Computed values

| compound | space group | theory | result |
|---|---|---|---|
| PtNi2Sc8 | #12 | DFT (r2SCAN) | mean atoms-in-molecules (AIM) charge on Sc 1.24 e; mean atoms-in-molecules (AIM) charge on Ni -3.16 e; mean atoms-in-molecules (AIM) charge on Pt -3.61 e |
| Ir2Ni | #63 | DFT (r2SCAN) | mean atoms-in-molecules (AIM) charge on Ni 0.28 e; mean atoms-in-molecules (AIM) charge on Ir -0.14 e |
| BaCaYSbO6 | F-43m | DFT (r2SCAN) | mean atoms-in-molecules (AIM) charge on Ba 1.58 e; mean atoms-in-molecules (AIM) charge on Ca 1.67 e; mean atoms-in-molecules (AIM) charge on Y 2.22 e; mean atoms-in-molecules (AIM) charge on Sb 3.09 e; mean atoms-in-molecules (AIM) charge on O -1.43 e |
| Cs8Au2S3 | Cmmm | r²SCAN+rVV10 | mean atoms-in-molecules (AIM) charge on Cs 0.74 e; mean atoms-in-molecules (AIM) charge on Au -0.82 e; mean atoms-in-molecules (AIM) charge on S -1.44 e |
| RhSc2Ge | #11 | DFT (r2SCAN) | mean atoms-in-molecules (AIM) charge on Sc 1.54 e; mean atoms-in-molecules (AIM) charge on Rh -1.74 e; mean atoms-in-molecules (AIM) charge on Ge -1.33 e |
| AgIrY2C | #123 | DFT (r2SCAN) | mean atoms-in-molecules (AIM) charge on Y 1.76 e; mean atoms-in-molecules (AIM) charge on Ir -0.88 e; mean atoms-in-molecules (AIM) charge on Ag -1.20 e; mean atoms-in-molecules (AIM) charge on C -1.45 e |
| Pt3GeBi2 | #63 | DFT (r2SCAN) | mean atoms-in-molecules (AIM) charge on Pt -0.66 e; mean atoms-in-molecules (AIM) charge on Ge 0.65 e; mean atoms-in-molecules (AIM) charge on Bi 0.67 e |
| AgIr5Sc6 | #71 | DFT (r2SCAN) | mean atoms-in-molecules (AIM) charge on Sc 1.62 e; mean atoms-in-molecules (AIM) charge on Ir -1.78 e; mean atoms-in-molecules (AIM) charge on Ag -0.85 e |
| MoNpK2O6 | #139 | r²SCAN+U | mean atoms-in-molecules (AIM) charge on K 0.85 e; mean atoms-in-molecules (AIM) charge on Np 2.81 e; mean atoms-in-molecules (AIM) charge on Mo 2.43 e; mean atoms-in-molecules (AIM) charge on O -1.16 e |
| CoNiCaF6 | #102 | r²SCAN+U | mean atoms-in-molecules (AIM) charge on Ca 1.68 e; mean atoms-in-molecules (AIM) charge on Ni 1.51 e; mean atoms-in-molecules (AIM) charge on Co 1.56 e; mean atoms-in-molecules (AIM) charge on F -0.79 e |
| Co12DyB6 | #166 | DFT (r2SCAN) | mean atoms-in-molecules (AIM) charge on Dy 1.77 e; mean atoms-in-molecules (AIM) charge on Co 0.04 e; mean atoms-in-molecules (AIM) charge on B -0.38 e |
| Mg3Cr2Al18 | Fd-3m | DFT (r2SCAN) | mean atoms-in-molecules (AIM) charge on Mg 1.51 e; mean atoms-in-molecules (AIM) charge on Cr -1.47 e; mean atoms-in-molecules (AIM) charge on Al -0.09 e |